Computed values

Q: What does DFT-PBEsol give for an Au atom occupying a Ni lattice site (site 2 of 3) in PtNi$_{3}$Si$_{4}$ (platinum nickel silicide) [Pm, monoclinic] (8.33% Au doping)?
A: The DOS within ~0.4 eV of E$_{F}$ is 0.293 states/eV per atom.

Q: What does DFT-PBE give for Pb$_{4}$Sb (lead antimonide) [P$\bar{1}$, triclinic]?
A: The DOS within ~0.4 eV of E$_{F}$ is 0.567 states/eV per atom.

Task: estimate the GFN1-xTB (tight binding) result for Si2CGe [P-4m2].
Answer: DOS within ~0.4 eV of E$_{F}$ 0.105 states/eV per atom

Task: estimate the DFT-PBE result for Zn substituting for Al in TaOs2Al [Fm-3m] (1 in 8) (remark: doubtful: the average over energy may be far from the value at the Fermi level itself, and can even change the other way).
Answer: DOS within ~0.4 eV of E$_{F}$ 0.149 states/eV per atom